First-principles data

A (10-1) slab of zirconium niobium carbide Zr5NbC6 [C2/m] was studied in r2SCAN meta-GGA, where its E_vac − EF equals 3.71 eV.
A (001) slab of palladium bismuth sulfide Pd3Bi2S2 [C2/m] was studied in r2SCAN+rVV10, where its E_vac − EF equals 4.65 eV.
The (010) surface of Hf3AlN [Cmcm] was studied in r2SCAN meta-GGA, where its E_vac − EF equals 4.76 eV.
A (301) slab of lanthanum indium germanide La2InGe2 [P4/mbm] was studied in r2SCAN+rVV10, where its E_vac − EF equals 3.39 eV.
A (201) slab of Mn6RuRh intermetallic [P4/mmm] was studied in r2SCAN meta-GGA, where its E_vac − EF equals 4.54 eV.
Within r2SCAN meta-GGA, a (01-18) slab of silver hafnium nitride AgHf4N3 [R-3m] is found to have an E_vac − EF of 3.06 eV.
A (001) slab of Ti2Bi intermetallic [I4/mmm] was studied in DFT (PBEsol), where its E_vac − EF equals 3.66 eV.
A (101) slab of barium uranium nitride Ba4UN4 [C2/m] was studied in r2SCAN meta-GGA, where its E_vac − EF equals 2.48 eV.
Within r2SCAN meta-GGA, a (112) slab of HfAu intermetallic [P4/mmm] is found to have an E_vac − EF of 3.96 eV.
A (112) slab of CaIn intermetallic [I4/mmm] was studied in r2SCAN+rVV10, where its E_vac − EF equals 3.03 eV.
A (101) slab of Cu3AsSe2S2 [C2] was studied in r2SCAN meta-GGA, where its E_vac − EF equals 5.43 eV.
Within r2SCAN meta-GGA, a (0001) slab of calcium gadolinium oxide CaGdO2 [R-3m] is found to have an E_vac − EF of 3.50 eV.
Within r2SCAN meta-GGA, a (21-30) slab of Fe2Zn intermetallic [P-3m1] is found to have an E_vac − EF of 4.51 eV.
A (122) slab of rhodium zirconium silicide Rh2ZrSi [Pnma] was studied in r2SCAN meta-GGA, where its E_vac − EF equals 4.36 eV.
Within r2SCAN meta-GGA, a (332) slab of Fe2Be intermetallic [I4/mcm] is found to have an E_vac − EF of 4.44 eV.
A (102) slab of Li3TiIn4 intermetallic [P4/mmm] was studied in r2SCAN meta-GGA, where its E_vac − EF equals 3.70 eV.
The (210) surface of La3GaO [Pm-3m] was studied in r2SCAN+rVV10, where its E_vac − EF equals 2.79 eV.
Within r2SCAN meta-GGA, a (01-18) slab of Sc4AsSe3 [R-3m] is found to have an E_vac − EF of 3.17 eV.
Within r2SCAN meta-GGA, a (40-1) slab of gallium titanium oxide Ga2Ti7O6 [C2/m] is found to have an E_vac − EF of 4.25 eV.
Within r2SCAN meta-GGA, a (0001) slab of hexagonal Co2Ge [P6_3/mmc] is found to have an E_vac − EF of 4.35 eV.
Within r2SCAN meta-GGA, the (011) surface of LaZnGe2 [P21/m] is found to have an E_vac − EF of 3.07 eV.
A (0001) slab of Zr5Pb3 intermetallic [P6_3/mcm] was studied in r2SCAN meta-GGA, where its E_vac − EF equals 3.32 eV.
Within r2SCAN meta-GGA, the (10-2) surface of NiPt3Si4 [P21/m] (no spin) is found to have an E_vac − EF of 4.98 eV.
Within r2SCAN meta-GGA, a (0001) slab of NaHgIn intermetallic [P-6m2] is found to have an E_vac − EF of 2.67 eV.